anti-CdCl2-type yttrium hypocarbide(11-20) surface, 9.0 Å film
functional: GGA-PBE
mean distance to the nearest neighbour: 2.342 Å
distance between the film's outermost nuclei: 7.141 Å
shortest distance between two atoms: 2.288 Å

Co-Ni compound CoNi (Fd-3m), (001) facet, 3.5 Å film
functional: GGA-PBEsol
mean distance to the nearest neighbour: 2.345 Å
distance between the film's outermost nuclei: 1.633 Å
shortest distance between two atoms: 2.328 Å